amorphous SiO<sub>2</sub> with 4.1×10¹⁴ OH/cm², reaction O-[C3H9Si]* + HfCp2Me2 → O-Hf(C5H5)2Me* + [C3H9Si]Me (HfCp2Me2 = bis(cyclopentadienyl)dimethylhafnium) at a full inhibitor layer of (dimethylamino)trimethylsilane (bound by SiMe3(NMe2) + H* → SiC3H9* + C2H7N; 2.8 per nm²), less one molecule per cell,, surface cell area 1.45 nm², p = 10 Pa / transition-state theory on rev-vdW-DF2//r²SCAN+rVV10 (remark: not checked against measurements; an unconfirmed saddle; one patch of a glass that a learned potential made; the separated products may be too high; the slab has a lower form; with estimated vibrations) / log10 of the net rate per site in s⁻¹, ignoring competing reactions (150 °C): -18.6 / log10 of the net rate per site in s⁻¹, ignoring competing reactions (250 °C): -15.5 / log10 of the net rate per site in s⁻¹, ignoring competing reactions (350 °C): -13.4